## In8P7As (Pmmm), neutral Li interstitial, 32-atom cell, from the pure elements
r2SCAN+D3(BJ) results
remark: doubtful: it includes the strain energy of another functional's geometry
formation energy: -0.85 eV

## In2Ga5As6Sb (Cm), neutral H interstitial, 42-site supercell, all Δμ = 0 relative to the elemental phases
WC results
remark: doubtful: it includes the strain energy of another functional's geometry
formation energy: 1.58 eV

## ScCoSn4 (Fmmm), neutral Sn vacancy (site 1 of 2), 24-atom cell, from the pure elements
r2SCAN results
formation energy: 1.05 eV

## MgTi5 (P-6m2), neutral antisite Ti on the Mg sublattice, titanium-rich, 24 atoms/cell
r2SCAN+rVV10 results
remark: doubtful: it includes the strain energy of another functional's geometry
formation energy: 0.19 eV

## Sr4P2ClBr (P2/m), neutral missing P atom (site 2 of 2), 32-site supercell, all Δμ = 0 relative to the elemental phases
r2SCAN+D3(BJ) results
formation energy: 4.37 eV

## Ba2Cu2HfS5 (C2/m), neutral missing S atom (next to 1 Cu), 30-site supercell, all Δμ = 0 relative to the elemental phases
HSE06 results
remark: doubtful: it includes the strain energy of another functional's geometry
formation energy: 3.79 eV

## In2Ga3P3S3 (Pm), neutral Ga vacancy (next to 3 P and 1 S), 33-atom cell, from the pure elements
SevenNet-0+D3(BJ) (machine-learned potential) results
formation energy: 2.74 eV

## La2PtAl3 (R-3m), neutral La vacancy, 24-atom cell, from the pure elements
PBEsol results
formation energy: 2.49 eV

## TiNb14Al (P4/mmm), neutral missing Nb atom (site 3 of 5), 32-site supercell, all Δμ = 0 relative to the elemental phases
MS1 results
remark: doubtful: it includes the strain energy of another functional's geometry
formation energy: 3.14 eV

## Cu3PS4 (copper(I) tetrathiophosphate) (P-43m), neutral antisite S on the P sublattice, 32-site supercell, all Δμ = 0 relative to the elemental phases
HSE06 results
remark: doubtful: it includes the strain energy of another functional's geometry
formation energy: 3.72 eV

## Bi5SbS4Te5 (P1), neutral antisite Bi on the Te sublattice (next to 2 Bi and 1 Sb), 30-site supercell, all Δμ = 0 relative to the elemental phases
HSE06+D3(BJ) results
remark: doubtful: it includes the strain energy of another functional's geometry
formation energy: 0.68 eV

## CuGa2Te4 (P-42m), neutral missing Te atom, 28-site supercell, all Δμ = 0 relative to the elemental phases
PBEsol results
formation energy: 1.53 eV

## In3GaAl3N7 (Cm), neutral N self-interstitial, 42-site supercell, all Δμ = 0 relative to the elemental phases
r2SCAN results
formation energy: 3.71 eV

## Ca5Ge3 (I4/mcm), neutral He interstitial, germanium-rich, 32 atoms/cell
HSE06 results
remark: doubtful: it includes the strain energy of another functional's geometry
formation energy: 0.48 eV

## TaCu3Zn2 (P4/mmm), neutral H interstitial, 24-atom cell, from the pure elements
HSE06 results
remark: doubtful: it includes the strain energy of another functional's geometry
formation energy: -0.26 eV

## Cs2TiBr5I (I4mm), neutral missing Ti atom, 36-site supercell, all Δμ = 0 relative to the elemental phases
r2SCAN results
formation energy: 6.86 eV

## SrMgPdSi2 (I-4m2), neutral missing Pd atom, 25-site supercell, all Δμ = 0 relative to the elemental phases
r2SCAN+rVV10 results
formation energy: 2.21 eV

## CaRu2C2 (I4/mmm), neutral missing Ca atom, 25-site supercell, all Δμ = 0 relative to the elemental phases
PBEsol results
formation energy: 2.94 eV

## Ba3Cu2Si4 (C2/m), neutral Si self-interstitial, 27-site supercell, all Δμ = 0 relative to the elemental phases
MS1 results
remark: doubtful: it includes the strain energy of another functional's geometry
formation energy: 1.03 eV

## TaW2MoAs6 (Cm), neutral W-on-As antisite (next to 1 Mo and 3 W), 30-atom cell, from the pure elements
r2SCAN results
formation energy: 3.18 eV

## Sn3SbBi3 (P-1), neutral missing Bi atom (next to 2 Bi, 1 Sb and 3 Sn), 28-site supercell, all Δμ = 0 relative to the elemental phases
HSE06 results
remark: doubtful: it includes the strain energy of another functional's geometry
formation energy: 0.76 eV

## Hf2TaSSe5, neutral antisite S on the Se sublattice (site 2 of 5) in a sheet, 27-site supercell, all Δμ = 0 relative to the elemental phases
r2SCAN results
formation energy: -0.39 eV

## Sr2Au4Ga3Al (P-4m2), neutral missing Ga atom (5-fold site), 30-site supercell, all Δμ = 0 relative to the elemental phases
PET-OMat-S (machine-learned potential) results
formation energy: 0.85 eV

## Pt5Al (P4/mmm), neutral missing Pt atom (site 2 of 3), aluminum-rich, 54 atoms/cell
r2SCAN+SOC results
remark: doubtful: it includes the strain energy of another functional's geometry
formation energy: 0.82 eV